DFT results

We ran r2SCAN+rVV10 on the reaction SiH2Cl2(g) → SiH2Cl* + Cl* (dissociative adsorption) at the two atoms of one dimer (bare Si and bare Si) on hydrogen-covered Si0.5Ge0.5 (001) surface with 2×1 periodicity, apart from the reaction site (periodic surface cell, 2.46 nm²) (remark: this method missed its lab check on barriers; one random arrangement of the alloy) and found that its E_a from the adsorbed state is 0.11 eV, its apparent activation energy (TS relative to the separated reactants) is -0.28 eV, its reverse activation barrier E_a(rev) is 2.08 eV and its ΔE‡_overall, largest rise from any state to a subsequent one is 0.11 eV.
When tetrakis(dimethylamido)hafnium adsorbed on a full inhibitor layer of 1,2,4-triazole (bound by triazole + NH2* → C2H2N3* + NH3; 3.4 per nm²), less one molecule per cell, on amorphous Si3N4 with 4.3 NH2 and 4.3 NH per nm² (1.16 nm² cell, gas at 10 Pa) is calculated with transition-state theory on HSE06-D3(BJ)//r2SCAN+rVV10 (remark: not checked against measurements; one patch of a glass that a learned potential made; the slab has a lower form; with estimated vibrations), the log10 of the equilibrium fractional coverage by the intact molecule at 250 °C, ignoring reactions is -7.7.
We ran ωB97X-D3(BJ) on gaseous ReH⁺ (sextet, cation of: rhenium monohydride) and found that its Hirshfeld charge q(Re) is 0.98 e, its Hirshfeld charge q(H) is 0.02 e, its Hirshfeld atomic spin population of rhenium is 4.99 and its Hirshfeld atomic spin population of hydrogen is 0.01.
We ran rev-vdW-DF2 on the dissociation of adsorbed HCOOH into adsorbed CHOH and O on Rh(211) (remark: this method missed its lab check) and found that its forward activation barrier from the adsorbed reactant is 0.90 eV and its E_TS − E(gas-phase reactant) is -0.10 eV.
When Co hopping between interstitial positions in diamond cubic Si (path: the lowest for long-range travel, charge +1) is calculated with DFT (PBEsol) (remark: the same calculation in r2SCAN missed its lab check), the ΔV_m (> 0 if the migration barrier rises under compression) is 1.5 Å³, the strain derivative of the migration barrier for biaxial strain in the (001) plane (tensile positive), minimum over orientations is -10 meV/%, the strain derivative of the migration barrier for biaxial strain in the (001) plane (tensile positive), maximum over orientations is -10 meV/%, the lower limit over orientations of the slope of hopping barrier versus tensile strain, uniaxial loading along [110] is -31 meV/% and the maximum strain derivative of the migration barrier over orientations, uniaxial stress along [110] (tensile strain positive) is 4 meV/%.
When an extra Cu atom in amorphous SiOₓ with x = 1.5 (charge state q = 0, lowest-energy site per supercell, averaged over supercells) is calculated with DD-PBE0 on r2SCAN geometries (remark: not checked against measurements; the glass is a bond-switching model; the glass settled further in some cells), the solution energy relative to a free Cu atom is -0.51 eV.
When the gas-phase atomization of MoF to Mo + F is calculated with PBE0-D3(BJ)//ωB97X-D3(BJ) (remark: not checked against measurements), the bond dissociation energy D_0 is 4.67 eV.
We ran transition-state theory on rev-vdW-DF2//r2SCAN+rVV10 on the reaction O-SiMe2(NMe2)* + N2H4 → O-SiMe2(NHNH2)* + HNMe2 (co-reactant's ligand exchange; following O-H* + SiMe2(NMe2)2 → O-SiMe2(NMe2)* + HNMe2; the grafted Si is bonded to one O of the surface) on hydroxylated (101) surface of α-cristobalite SiO2, 4.9 OH nm⁻², all single silanols (periodic surface cell, 1.63 nm²) (remark: r2SCAN+rVV10 missed its lab check on barriers; a higher saddle may lie on the way) and found that its log10 k (s⁻¹) for barrier crossing from the adsorbed state, 100 °C is -4.3, its log10 k (s⁻¹) for barrier crossing from the adsorbed state, 200 °C is -0.8, its log10 k (s⁻¹) for barrier crossing from the adsorbed state, 300 °C is 1.4 and its log10 k (s⁻¹) for barrier crossing from the adsorbed state, 400 °C is 3.0.
We ran optB88-vdW//r2SCAN+rVV10 on the reaction O-H* + RuCpEt(CO)2 → O-RuEt(CO)2* + CpH (RuCpEt(CO)2 = dicarbonyl(cyclopentadienyl)(ethyl)ruthenium) on amorphous TiO2 with 4.1 OH per nm² (1.46 nm² cell) (remark: r2SCAN+rVV10 missed its lab check on barriers; a higher saddle may lie on the way; one patch of a glass that a learned potential made) and found that its activation barrier relative to the adsorbed state is 1.27 eV and its apparent barrier (transition state vs. separated reactants) is 0.10 eV.
When the polar dissociation of an isolated MgBr2 molecule to MgBr⁺ and Br⁻ by electron impact is calculated with B2GP-PLYP-D3(BJ)//ωB97X-D3(BJ) (remark: not checked against measurements), the thermodynamic threshold (T = 0 K) is 8.44 eV.
We ran B2GP-PLYP-D3(BJ)//ωB97X-D3(BJ) on gaseous BF3 (name: boron trifluoride) (remark: not checked against measurements; the ion is at best metastable) and found that its adiabatic electron affinity (AEA) is -0.60 eV and its anion vertical detachment energy is 0.94 eV.
We ran PBEsol (partly with r2SCAN force constants) + T-matrix and Boltzmann transport on a C-on-Mg substitution (C_Mg) in MgO [Fm-3m] (Q = -2 e, N_unpaired = 2, C shifted off the lattice site (quasi-interstitial with adjacent vacancy), free-carrier scattering omitted, N_defect = 1 x 10^20 cm^-3) (remark: the same calculation in r2SCAN missed its lab check on dopants that give free carriers; the defect's scattering is probably a little low; leaves out scattering by the defect's spin or reorientation) and found that its average defect scattering rate of 2 THz phonons from the force-constant difference alone is 110 ns⁻¹, its average defect scattering rate of 3 THz phonons from the force-constant difference alone is 330 ns⁻¹, its average defect scattering rate of 4 THz phonons from the force-constant difference alone is 150 ns⁻¹, its average defect scattering rate of 6 THz phonons from the force-constant difference alone is 280 ns⁻¹, its average defect scattering rate of 8 THz phonons from the force-constant difference alone is 230 ns⁻¹ and its average defect scattering rate of 12 THz phonons from the force-constant difference alone is 270 ns⁻¹.
We ran r2SCAN meta-GGA on a Zn atom (neighbours O at 1.93, 1.96 and 1.97 Å; nearest metal In at 3.07 Å; 1.89 Å from the defect) at an O vacancy (charge +1; the missing O was bonded to 2 In and 3 Zn; nearest metals Zn at 1.9 Å, In at 2.2 Å, Zn at 2.4 Å, Zn at 2.6 Å and In at 2.6 Å) in amorphous indium-zinc oxide (1:1 In:Zn) (remark: not checked against measurements; a learned potential made the glass; it may ionize in a larger cell; the isotropic part lacks core polarization; this form is never the stable one in HSE06) and found that its Fermi contact term a_iso for ⁶⁷Zn is 128 MHz, its ⁶⁷Zn hyperfine tensor eigenvalue closest to zero is 118 MHz, its intermediate-magnitude ⁶⁷Zn A-tensor principal component is 122 MHz and its ⁶⁷Zn HFC tensor principal value of greatest magnitude is 143 MHz.
We ran r2SCAN+rVV10 on rescaled rev-vdW-DF2 geometries on Al/Co-terminated CoAl(110) with one Co atom 2.1 Å below the surface replaced by Mo (remark: the same calculation in rev-vdW-DF2 missed its lab check on pure metals; the slab may have a lower magnetic state) and found that its Mo_Co defect formation energy (μ_Mo from solid Mo, μ_Co from ferromagnetic bulk Co) is 1.76 eV and its segregation energy relative to the equivalent site 4.1 Å below the surface (negative if this site is favored) is -0.77 eV.
When interstitial H near the interface of SiO2 on Si0.75Ge0.25(001) strained to Si (1.9 Å into the amorphous SiO2 from interface 2, bonded to 1 O at charge +1, bonded to 1 Si at charge -1) is calculated with r2SCAN meta-GGA (remark: one site in one model; shallow levels aren't counted; a lower state of another sort isn't counted; its depth differs with its charge), the equilibrium charge state with E_F = E_VBM of Si0.75Ge0.25 is 1 e and the thermodynamically stable charge state at E_F = E_CBM in Si0.75Ge0.25 is -1 e.
We ran HSE06 hybrid DFT on Tc on Ga's site in beta-Ga2O3 [C2/m] (on the Ga site with 6 O neighbours at a mean 2.00 Å, net spin 2 μB at charge +2 and 3 μB at charge +1) (remark: the host also self-traps holes; such barriers missed their lab check, and real ones can be far lower) and found that its classical thermal barrier for hole capture from the 1D configuration-coordinate model, starting charge state +1 is 0.00 eV and its Marcus barrier for hole capture in charge state +1 is 0.00 eV.
When the aqueous cleavage of the B-O bond of [B(OH)2F-OSiH3]⁻ (a cluster model of borosilicate glass) by water (3 further explicit waters, in pure water, dissociative path) is calculated with ωB97M-V/SMD//B3LYP-D4 (remark: this method missed its lab check), the electronic energy of the pre-reaction complex with respect to the separated reactants is -44.6 kJ/mol, the electronic energy of the first transition state relative to the separated reactants (B-O breaks) is 20.6 kJ/mol, the electronic energy of the intermediate relative to the separated reactants (with the bond broken and nothing in its place) is -0.3 kJ/mol, the electronic energy of transition state 2, where the boron–oxygen bond forms, relative to infinitely separated reactants is 13.7 kJ/mol and the electronic energy of the post-reactive complex measured from the reactants at infinite separation is -29.8 kJ/mol.
When an ordered monolayer of the sulfonic acid C12H26O3S (R-SO3H → RSO3* + H*, R = dodecyl, H* on a surface anion) on bare m-HfO2(001) surface (molecular coverage 3.79 nm⁻², 1 per periodic cell) is calculated with rev-vdW-DF2 (remark: this kind of calculation missed its lab check; such tilts were far too large), the tail-group tilt (from surface normal) is 48 deg.
We ran RPBE-D3//r2SCAN+rVV10 on the Mo(CO)6 adsorption complex on an isolated two-dimensional WSe2 single layer (coverage 0.66 × 10¹⁴ cm⁻², molecular state) (remark: not checked against measurements) and found that its adsorption energy (negative if bound) is -0.45 eV.
When a B-on-Ga substitution (B_Ga) in wurtzite GaN [P63mc] (charge +1, spin 1/2, about C3v symmetry, nucleus: Ga with 4 N at 1.93 to 1.94 Å, 1.93 Å from the atom with the most spin, mean of 3 alike) is calculated with PBEsol on HSE06 geometries, the ⁶⁹Ga quadrupole coupling constant is 10.9 MHz and the Voronoi spin population of the atom is -0.001 electrons.
When a neutral B atom interacting with a neutral Zn atom in vacuum (lowest state found, E(AB) − E(A) − E(B)) is calculated with scalar-relativistic r2SCAN (remark: not checked against measurements), the pair potential V(r) at r = 0.1 Å is 10546.2 eV, the pair potential V(r) at r = 0.125 Å is 7328.4 eV, the pair potential V(r) at r = 0.15 Å is 5313.5 eV, the pair potential V(r) at r = 0.2 Å is 3018.4 eV, the pair potential V(r) at r = 0.25 Å is 1856.7 eV and the pair potential V(r) at r = 0.3 Å is 1222.9 eV.
We ran PBEsol on r2SCAN geometries on one excess Ga atom in methyl-terminated silicate glass (SiCOH) having 2 methyl groups per 3 Si atoms (cell average, taking the minimum-energy configuration from each cell) (remark: not checked against measurements; the glass is a bond-switching model; inside a band) and found that its (2+/1+) level relative to the valence band maximum is -0.52 eV.
When dichlorobis(cyclopentadienyl)hafnium adsorbed on amorphous WO3 with 4.1 OH per nm² (a model of tungsten's native oxide) (1.46 nm² cell) is calculated with r2SCAN+rVV10 (remark: one patch of a glass that a learned potential made), the supercell dipole moment change due to adsorption, positive when the positive end points to the vacuum is 0.94 e Å, the ZPE correction to the adsorption energy is 0.01 eV and the harmonic entropy change of adsorption, ΔS_ads(250 °C, 1 bar) is -192 J/(mol K).
We ran PBE0-D3(BJ)//ωB97X-D3(BJ) on the gas-phase dissociative electron attachment e⁻ + AsCl2(NEt2) → AsCl(NEt2) + Cl⁻ (remark: not checked against measurements) and found that its thermodynamic threshold (T = 0 K) is -0.22 eV.